Computed values

fluorinated wurtzite ZnO(10-10), with 11.9 F per nm², ligand transfer F* + SiCl4 → Cl* + SiFCl3, which hands Cl to a top Zn atom (originally bonded to 4 F and 1 O; already with 1 Cl in place of as many F), 1.34 nm² cell / r²SCAN+rVV10 (remark: the surface is metastable, as it has a lower form) / new chlorine–zinc bond length in the product: 2.31 Å